DFT results

Nb₂Ru [P-3m1, no. 164]; GGA-PBEsol; formation energy -0.2 eV atom⁻¹
SrCu₂ [P6/mmm, no. 191]; SevenNet-0 (machine-learned potential); lowest zone-centre optic mode frequency (negative when imaginary) 96.76 cm-1
K2YO6Br [Fm-3m]; BLYP; incompressibility 99 GPa
RbHg4P2Bi [R-3m]; r²SCAN (remark: without LO-TO splitting); highest optical phonon frequency at Γ 211 cm-1
Pb₄ZnS₃Se₂ [R3m, no. 160], lattice fixed to that of Pb₄CdS₃Se₂; HSE; lowest zone-centre optic mode frequency (negative when imaginary) -48.25 cm-1
stannite Ag₂CoSnS₄; r²SCAN (remark: not the ground state); maximum atom-resolved spin moment 2.384 μB
Ba3CaS4 [Cmmm]; AM05; calculated VBM–CBM gap 2.1 eV
Ca2Sn3O8 [C2/m], -2% uniaxial strain along [010]; GGA-PBEsol (remark: without LO-TO splitting); highest optical phonon frequency at Γ 615 cm-1
HfPtZn [P-62m, no. 189]; HSE; average DOS within approximately ±0.4 eV of the Fermi level 0.479 states/eV per atom; highest Gamma-point phonon wavenumber of the calculated cell 206.2 cm-1
Pt₇In [Fm-3m, no. 225]; GGA-PBEsol; electron-phonon resistivity at 300 K 14 μΩ-cm
CsCdP [P-6m2]; PBEsol+D3(BJ); calculated direct band gap 0.555 eV
Ru₃Mo₃Al₂ [R32, no. 155]; PET-OMAD-S (machine-learned potential); atomic volume 14 Å3/atom
Mg₂SSe [I-42d, no. 122]; HSE; calculated direct band gap 3.959 eV
TiV₂CN₂ [I4mm, no. 107]; HSE; calculated VBM–CBM gap 0.0 eV
Cs2SnCl4I2 [I4/mmm]; r²SCAN; D_calc 3.912 g cm⁻³; avg. NN distance r_NN 2.860 Å; a 8.017 Å; lattice constant c 10.30 Å; mean shortest distance from Cl to any other atom 2.478 Å
magnesium carbodiimide [P6₃/mmc, no. 194], [1-100]–[0001] shear strain: +6.75%; GW (G₀W₀@PBEsol); calculated direct band gap 6.302 eV
Mg₄La₂Zn₃Hg [Amm2, no. 38]; GGA-PBEsol; atomic volume 23 Å3/atom
Ru₂PtCuAl₂ [C2, no. 5]; HSE (remark: without LO-TO splitting); highest optical phonon frequency at Γ 343 cm-1
RuCu₇ [P4/mmm, no. 123]; GGA-PBEsol; average DOS within approximately ±0.2 eV of the Fermi level 0.807 states/eV per atom; VRH shear modulus G 52.95 GPa; modulus of elasticity (Hill average) 144.9 GPa; c11 213.8 GPa; c12 169.7 GPa; c13 169.2 GPa
InNbO4 [P2/c], +3% shear strain between [100] and [010]; TASK; calculated VBM–CBM gap 4.4 eV
HfTaCSb [P6₃mc, no. 186]; LDA (VWN); average DOS within approximately ±0.2 eV of the Fermi level 0.282 states/eV per atom
In₇P₅As₂ [R3m, no. 160]; r²SCAN; a 4.218 Å; lattice constant c 72.30 Å; D_calc 4.958 g cm⁻³; avg. NN distance r_NN 2.571 Å
YZrBi [P4/nmm, no. 129]; HSE; formation energy -0.7 eV atom⁻¹
ZrPd3Au2 [Cmmm], -2% biaxial strain in the (001) plane; HSE (remark: without LO-TO splitting); highest optical phonon frequency at Γ 203 cm-1